Computed values

gaseous Ge(SiCl3)Cl3, name: trichloro(trichlorosilyl)germane / G0W0@ωB97X-D3(BJ)//ωB97X-D3(BJ) (remark: not checked against measurements) / binding energy of occupied level 12 (counted from the highest, with levels of like energy grouped) 25.2 eV / binding energy of occupied level 13 (counted from the highest, with levels of like energy grouped) 26.0 eV / binding energy of occupied level 14 (counted from the highest, with levels of like energy grouped) 26.4 eV / binding energy of occupied level 15 (counted from the highest, with levels of like energy grouped) 27.1 eV